[PBEsol] Pt3Se4Te2, sheet (remark: doubtful): electron affinity = 4.0 eV
[HSE06] (100) monoclinic Ba₂OHI surface (C2/m, monoclinic), film thickness 12.2 Å: electron affinity = 1.3 eV
[LDA] (010) monoclinic In₄GaPAs₄ surface (Cm, monoclinic), film thickness 8.4 Å: electron affinity = 4.3 eV
[MS2] monoclinic SnGeSSe (P2₁/m, monoclinic), free-standing 2D crystal, 2-layer: electron affinity = 3.9 eV
[r2SCAN] Sn₂TeSe₆, neutral Te-on-Sn antisite (Te_Sn) in a sheet, supercell size: 27 atoms: electron affinity = 5.0 eV
[r2SCAN] monoclinic YInI₆ (C2, monoclinic), free-standing 2D crystal, 1 ML: electron affinity = 4.6 eV
[HSEsol] (101̄0) trigonal MgCd₂Se₃ surface (P3̄m1, trigonal), film thickness 13.7 Å: electron affinity = 5.0 eV
[r2SCAN] (100) tetragonal LaBiO₂Te surface (I4mm, tetragonal), film thickness 4.0 Å: electron affinity = 2.7 eV
[HISS+SOC] (100) monoclinic Cd₂ZnTe₃ surface (C2, monoclinic), film thickness 6.7 Å: electron affinity = 3.4 eV
[r2SCAN+rVV10] monoclinic In₇GaSe₅S₃ (Pm, monoclinic), free-standing 2D crystal, 2-layer (remark: doubtful): electron affinity = 4.3 eV
[HISS] RhSbSe4, P substituting for Se (next to 1 Rh and 2 Sb) in a sheet, 1 in 24 (remark: doubtful): electron affinity = 5.5 eV
[PBEsol] (100) monoclinic Ba₂CoB₂O₆ surface (C2/m, monoclinic), film thickness 12.5 Å (remark: not the ground state): electron affinity = 2.7 eV